DFT results

Within r²SCAN, orthorhombic La₂Ru₃ (Fdd2) is found to have a ħω_p of 1.52 eV, a Fermi velocity v_F (rms) of 2.15 ×10⁵ m/s, an interconnect figure of merit ρλ of 50.7 ×10⁻¹⁶ Ω m², an ω_p,min of 1.08 eV, a maximum plasma frequency of 1.74 eV and an electrical resistivity times electron mean free path (ρ·λ) for transport along the best axis of 40.5 ×10⁻¹⁶ Ω m².